When an Al atom (bonded to Cl, and to O of the surface) of intact adsorbed AlCl on hydroxylated α-Al₂O₃(0001) surface with 15.3 bridging OH groups per nm² (θ = 0.73 nm⁻²) is calculated with r2SCAN ΔSCF on r2SCAN+rVV10 geometries (remark: its lab check passed, but had no case like this; partly dissociated, with a bond stretched by over 18%; its calibration, in a metal, may not carry over), the Al 2p3/2 core-electron binding energy (CEBE) from the adsorbate-free substrate's vacuum level on a scale anchored to one measured line is 77.51 eV.